DFT results

With DFT-HSE06, we obtain for the H-Ta pair (Hᵢ–Ta_Hf) in baddeleyite-type hafnium oxide (overall spin moment 1 μB when the defect charge is +1, 0 μB when it is 0, metastable arrangement when it is +1) (remark: one charge is never the lowest (negative U); a lower electronic state was found; such values missed their lab check) a relaxation energy (charge +1, from the geometry of charge 0) of 2.20 eV and a relaxation energy (charge 0, from the geometry of charge +1) of 3.21 eV.

Calculations on a C substitutional on O in hexagonal lanthanum oxide (overall spin moment 1 μB when the defect charge is +5, 0 μB when it is +4, metastable arrangement when it is +5) with HISS (remark: it has rearranged away from the named sites; one charge is never the lowest (negative U); an unsure charge correction; such values missed their lab check) yield a relaxation energy (charge +5, from the geometry of charge +4) of 1.52 eV, a Huang Rhys factor (charge +5, from the geometry of charge +4) of 49, an effective phonon energy (charge +5, along the +5/+4 configuration coordinate) of 27 meV, a relaxation energy (charge +4, from the geometry of charge +5) of 1.79 eV, a Huang Rhys factor (charge +4, from the geometry of charge +5) of 48 and an effective phonon energy (charge +4, along the +5/+4 configuration coordinate) of 34 meV.

With DD-r2SCAN, we obtain for an O antisite on the N site in Si₂N₂O (disilicon dinitride oxide) in Cmc2₁, orthorhombic (overall spin moment 0 μB when the defect charge is +1, 1 μB when it is 0) (remark: one charge is never the lowest (negative U); such values missed their lab check) a relaxation energy (charge +1, from the geometry of charge 0) of 3.09 eV.

Calculations on a C substitutional on O in ordered Hf₀.₅Zr₀.₅O₂ in Pc, monoclinic (at an O site coordinated by 2 Hf and 2 Zr (mean distance 2.19 Å), magnetic moment 0 μB in charge state +2 and 1 μB in charge state +1, metastable configuration in charge state +2) with HISS (remark: one charge is never the lowest (negative U); such values missed their lab check) yield a relaxation energy (charge +2, from the geometry of charge +1) of 1.48 eV, a Huang Rhys factor (charge +2, from the geometry of charge +1) of 41, an effective phonon energy (charge +2, along the +2/+1 configuration coordinate) of 31 meV, a relaxation energy (charge +1, from the geometry of charge +2) of 1.49 eV, a Huang Rhys factor (charge +1, from the geometry of charge +2) of 40 and an effective phonon energy (charge +1, along the +2/+1 configuration coordinate) of 33 meV.

Calculations on Mg on Zn's site next to interstitial F in InGaZnO4 in P2/m (with its cations ordered, net spin 1 μB at charge 0 and 0 μB at charge -1) with HISS (remark: the same atoms are lower as another defect; such values missed their lab check) yield a relaxation energy (charge 0, from the geometry of charge -1) of 1.40 eV, a Huang Rhys factor (charge 0, from the geometry of charge -1) of 56, an effective phonon energy (charge 0, along the 0/-1 configuration coordinate) of 22 meV, a relaxation energy (charge -1, from the geometry of charge 0) of 1.93 eV, a Huang Rhys factor (charge -1, from the geometry of charge 0) of 52 and an effective phonon energy (charge -1, along the 0/-1 configuration coordinate) of 35 meV.

With DFT-HSE06, we obtain for the vacancy-Si pair (V_C–Si_C) in diamond (carbon) (overall spin moment 1 μB when the defect charge is +1, 2 μB when it is 0) (remark: such values missed their lab check) a relaxation energy (charge +1, from the geometry of charge 0) of 0.07 eV, a Huang Rhys factor (charge +1, from the geometry of charge 0) of 1.4, an effective phonon energy (charge +1, along the +1/0 configuration coordinate) of 51 meV, a relaxation energy (charge 0, from the geometry of charge +1) of 0.08 eV, a Huang Rhys factor (charge 0, from the geometry of charge +1) of 1.4 and an effective phonon energy (charge 0, along the +1/0 configuration coordinate) of 59 meV.

Calculations on a Te substitutional on O in bixbyite indium oxide (overall spin moment 1 μB when the defect charge is +5, 0 μB when it is +4) with DFT-r2SCAN (remark: one charge is never the lowest (negative U); it has rearranged away from the named sites; an unsure charge correction; one charge would lose its carrier to a band; such values missed their lab check) yield a relaxation energy (charge +5, from the geometry of charge +4) of 0.75 eV, a Huang Rhys factor (charge +5, from the geometry of charge +4) of 23, an effective phonon energy (charge +5, along the +5/+4 configuration coordinate) of 26 meV, a relaxation energy (charge +4, from the geometry of charge +5) of 0.86 eV, a Huang Rhys factor (charge +4, from the geometry of charge +5) of 25 and an effective phonon energy (charge +4, along the +5/+4 configuration coordinate) of 29 meV.

Calculations on the vacancy-Ag pair (V_O–Ag_Zn) in zincite (zinc oxide) (overall spin moment 0 μB when the defect charge is +1, 1 μB when it is 0) with DFT-HSE06 (remark: one charge is never the lowest (negative U); from an extrapolated curve; such values missed their lab check) yield a relaxation energy (charge 0, from the geometry of charge +1) of 1.12 eV and a Huang Rhys factor (charge 0, from the geometry of charge +1) of 55.

With DFT-HSE06, we obtain for a Pd substitutional on Zr in monoclinic zirconia (overall spin moment 1 μB when the defect charge is +1, 0 μB when it is 0) (remark: the same atoms are lower as another defect; from an extrapolated curve; such values missed their lab check) a relaxation energy (charge +1, from the geometry of charge 0) of 0.99 eV and a Huang Rhys factor (charge +1, from the geometry of charge 0) of 27.

With DFT-HSE06, we obtain for an As substitutional on Te in sphalerite-type cadmium telluride (overall spin moment 1 μB when the defect charge is 0, 0 μB when it is -1) (remark: one charge is never the lowest (negative U); from an extrapolated curve; such values missed their lab check) a relaxation energy (charge 0, from the geometry of charge -1) of 0.11 eV and a Huang Rhys factor (charge 0, from the geometry of charge -1) of 13.

Calculations on a Sc monovacancy in C-type scandium oxide (Sc site with O coordination number 6 and average bond distance 2.12 Å, supercell moment 0 μB for charge +1, 1 μB for charge 0) with DFT-r2SCAN (remark: the spin is unsure; may be a broken-symmetry spin state; from an extrapolated curve; such values missed their lab check) yield a relaxation energy (charge +1, from the geometry of charge 0) of 0.55 eV and a Huang Rhys factor (charge +1, from the geometry of charge 0) of 11.

Calculations on a Bi substitutional on In in ZB indium phosphide (overall spin moment 0 μB when the defect charge is +2, 1 μB when it is +1) with DFT-HSE06 (remark: such values missed their lab check) yield a relaxation energy (charge +2, from the geometry of charge +1) of 0.19 eV, a Huang Rhys factor (charge +2, from the geometry of charge +1) of 7.6, an effective phonon energy (charge +2, along the +2/+1 configuration coordinate) of 24 meV, a relaxation energy (charge +1, from the geometry of charge +2) of 0.21 eV, a Huang Rhys factor (charge +1, from the geometry of charge +2) of 8.3 and an effective phonon energy (charge +1, along the +2/+1 configuration coordinate) of 24 meV.

Calculations on the vacancy-Be pair (V_Ga–Be_Ga) in wurtzite gallium nitride in P6₃mc, hexagonal (overall spin moment 2 μB when the defect charge is -2, 1 μB when it is -3) with HISS (remark: the pair isn't bound at some charges; such values missed their lab check) yield a relaxation energy (charge -2, from the geometry of charge -3) of 0.70 eV, a Huang Rhys factor (charge -2, from the geometry of charge -3) of 16, an effective phonon energy (charge -2, along the -2/-3 configuration coordinate) of 39 meV, a relaxation energy (charge -3, from the geometry of charge -2) of 0.74 eV, a Huang Rhys factor (charge -3, from the geometry of charge -2) of 16 and an effective phonon energy (charge -3, along the -2/-3 configuration coordinate) of 42 meV.

With DFT-r2SCAN, we obtain for a Mg substitutional on Ti in anatase (titanium dioxide) (overall spin moment 1 μB when the defect charge is +1, 0 μB when it is 0) (remark: the same atoms are lower as another defect; from an extrapolated curve; such values missed their lab check) a relaxation energy (charge +1, from the geometry of charge 0) of 0.78 eV and a Huang Rhys factor (charge +1, from the geometry of charge 0) of 18.

With HISS, we obtain for Pt on Si's site next to interstitial F in diamond cubic Si in Fd-3m (net spin 1 μB at charge 0 and 0 μB at charge -1, in a metastable form at charge 0) (remark: such values missed their lab check) a relaxation energy (charge 0, from the geometry of charge -1) of 0.15 eV, a Huang Rhys factor (charge 0, from the geometry of charge -1) of 8.2, an effective phonon energy (charge 0, along the 0/-1 configuration coordinate) of 18 meV, a relaxation energy (charge -1, from the geometry of charge 0) of 0.16 eV, a Huang Rhys factor (charge -1, from the geometry of charge 0) of 8.5 and an effective phonon energy (charge -1, along the 0/-1 configuration coordinate) of 19 meV.

With DD-r2SCAN, we obtain for Al on Si's site next to Zr on Si's site in alpha-quartz SiO2 in P3221 (net spin 1 μB at charge 0 and 0 μB at charge -1) (remark: the pair isn't bound at some charges; such values missed their lab check) a relaxation energy (charge 0, from the geometry of charge -1) of 1.59 eV, a Huang Rhys factor (charge 0, from the geometry of charge -1) of 45, an effective phonon energy (charge 0, along the 0/-1 configuration coordinate) of 30 meV, a relaxation energy (charge -1, from the geometry of charge 0) of 1.74 eV, a Huang Rhys factor (charge -1, from the geometry of charge 0) of 43 and an effective phonon energy (charge -1, along the 0/-1 configuration coordinate) of 35 meV.